Calculated properties

| Crystal | Symmetry | Case | Method | Remark | Result | experiment |
|---|---|---|---|---|---|---|
| monoclinic GeP | C2/m | - | PBE+D3 | doubtful: it includes the strain energy of another functional's geometry | formation energy -0.03 eV per atom | formation enthalpy = -21 kJ/mol (298.15 K) |
| Pb3CdSn2Te6 | Cmmm | - | PBEsol | - | formation energy -0.32 eV per atom | - |
| rhombohedral In₂SSe | R3m | - | PBE+D3(BJ) | - | hole mass (harmonic mean over directions) 0.212 m_e; shear modulus (Hill average) 15.66 GPa; Young's modulus (Hill average) 39.63 GPa; elastic constant C11 69.54 GPa; elastic constant C12 22.41 GPa | - |
| orthorhombic As₄HfZr | Pmn2₁ | - | PBE | doubtful: it includes the strain energy of another functional's geometry | formation energy -0.78 eV per atom | - |
| Ga2Al3AsSb4 | Imm2 | (100) surface, 8.7 Å film | PBE | - | ionization potential 4.73 eV | - |
| triclinic Mo₂N₆WZr₃ | P1 | - | PBEsol | - | density of states within about 0.4 eV of the Fermi level 0.264 states/eV per atom | - |
| monoclinic LiNa₃S₆ | Cm | - | PBE | doubtful: it includes the strain energy of another functional's geometry | energy of mixing from Na2S3 and Li2S3 in the Cmc21 structure 12.09 meV/atom | - |
| MgPbO2 | P4/nmm | - | HSE06@PBE | - | computed smallest direct gap 2.848 eV | - |
| Br₆Cd₂Pb | - | two-dimensional crystal | PET-OMAD-S (machine-learned potential) | doubtful: the cell and its end members may not have kept one structure | energy of mixing from PbBr2 and CdBr2 as such sheets 8.302 meV/atom | - |
| trigonal Al₂GaNP₂ (112̄0) | P3m1 | 3.6 Å thick | MS2 | - | electron affinity 3.67 eV | - |
| rutile GeO₂ | - | - | HSE06@PBE | - | computed band gap 3.76 eV | band gap = 4.68 eV (rutile) |
| AlIn5N6 | P31m | (10-10) surface, 15.8 Å film | PBE | - | mean distance to the nearest neighbour 2.048 Å; distance between the film's outermost nuclei 14.32 Å; shortest distance between two atoms 1.891 Å | - |
| trigonal In₃PSb₂ | P3m1 | substitutional Mg impurity at the In site (Mg_In) (next to 1 P and 3 Sb), on 1 of 12 sublattice sites | PBE | - | lattice constant a 4.490 Å; lattice constant c 11.22 Å; mean distance from the doped site to its 4 nearest neighbours 2.720 Å; change in volume per atom -1.112 % | - |
| tetragonal Cu₂OSe | P4̄m2 | - | PBE | - | lattice constant a 3.252 Å; lattice constant c 5.887 Å | - |
| monoclinic GeSiTi | P2 | substitutional Sc impurity at the Ti site (Sc_Ti) (next to 5 Ge, 5 Si and 4 Ti), Sc doping level: 25% | r²SCAN | - | density of states within about 0.4 eV of the Fermi level 0.406 states/eV per atom | - |
| HSn₃ | - | two-dimensional crystal | PBEsol | - | work function 4.51 eV | - |